## FePd5 (P-62m)
DFT-PBEsol results
remark: doubtful: two programs disagree under PBEsol
formation energy per atom: -0.05 eV per atom

## ZrPdAg (P4/nmm)
DFT-HSE06 results
formation energy per atom: -0.47 eV per atom

## LuTi2InC (P4/mmm, tetragonal)
DFT (LDA) results
formation energy per atom: -0.55 eV per atom

## Ag2FeSiS4 (Fmm2, orthorhombic)
MACE-MPA-0 (machine-learned potential) results
formation energy per atom: -0.32 eV per atom

## Li2Al2Se3Te (C2, monoclinic)
r2SCAN+D3(BJ) results
remark: doubtful: it includes the strain energy of another functional's geometry
formation energy per atom: -1.14 eV per atom

## InGaPSb (Cm, monoclinic)
DFT-r2SCAN results
formation energy per atom: -0.29 eV per atom

## Ta3Mo2Rh (P4/mmm, tetragonal)
rev-vdW-DF2 results
formation energy per atom: -0.29 eV per atom

## KScZr2O6 (Imm2, orthorhombic)
SevenNet-0 (machine-learned potential) results
formation energy per atom: -3.09 eV per atom

## Cs2AuBi (Cmcm, orthorhombic)
DFT-PBEsol results
formation energy per atom: -0.42 eV per atom

## Nb8Cu3Ag (I4mm, tetragonal)
DFT (LDA) results
remark: doubtful: it includes the strain energy of another functional's geometry
formation energy per atom: 0.09 eV per atom

## YHfCu (P4/nmm, tetragonal)
DFT (LDA) results
remark: doubtful: it includes the strain energy of another functional's geometry
formation energy per atom: -0.07 eV per atom

## WHfS3Se (P3m1, trigonal)
DFT (LDA) results
remark: doubtful: it includes the strain energy of another functional's geometry
formation energy per atom: -1.10 eV per atom